hydroxylated α-cristobalite SiO2(101) (single silanols, 4.9 OH/nm²), band of the torsion of OH bonded to Si (one mode per cell) at the reacting site before the step O-HfCl3* + H2S → O-HfCl2(SH)* + HCl (earlier: HfCl4 binds at O-H and loses Cl as HCl), 1.6 nm² supercell; r2SCAN+rVV10 (remark: such values missed their lab check in r2SCAN+rVV10); harm. freq.: 509 cm⁻¹; harmonic frequency with H replaced by D: 369 cm⁻¹
clean, 2×1-reconstructed (001) face of silicon, band of the wag of SiH2 bonded to Si (mixed with the wag of H bonded to two Si; one mode per cell) at the reacting site after the step Si2H6(g) → Si2H5* + H* (at the two atoms of one dimer (bare Si and bare Si)), 2.4 nm² supercell; PBEsol (remark: the product may have lower forms); harm. freq.: 756 cm⁻¹
hydroxyl-terminated α-Al2O3(0001) (15.3 μ-OH/nm²), band of the bend of OH bonded to two Al (the lower in wavenumber of 2 such; 2 modes per cell) at the reacting site before the step O-H* + SiH2Cl2 → O-SiH2Cl* + HCl, 1.4 nm² supercell; r2SCAN+rVV10 (remark: such values missed their lab check in r2SCAN+rVV10; less sure, as it couples to atoms that were held); intensity-weighted mean harmonic frequency: 794 cm⁻¹; harmonic frequency with H replaced by D: 629 cm⁻¹
β-Si3N4(0001) with 6.0 NH2 and 6.0 NH per nm², band of the wag of SiH2 bonded to I and N (one mode per cell) at the reacting site after the step N-H* + SiH2I2 → N-SiH2I* + HI, 1.5 nm² cell; r2SCAN+rVV10 (remark: such values missed their lab check in r2SCAN+rVV10; the product may have lower forms); harm. freq.: 851 cm⁻¹
m-HfO2, N atom occupying an O lattice site complexed with a Ba atom occupying a Hf lattice site, charge +3, at a 3-fold site of O, C1 symmetry, local vibrational mode: the highest of 2, mainly a stretch of O-N; r²SCAN (remark: its lab check passed, but had no case like this); harm. freq.: 1350 cm⁻¹; localised-mode wavenumber in the harmonic approximation for ¹⁵N rather than ¹⁴N on the defect's N site: 1322 cm⁻¹; harmonic wavenumber after ¹⁶O → ¹⁸O isotopic substitution of one oxygen atom 1.25 Å from the defect's nitrogen: 1323 cm⁻¹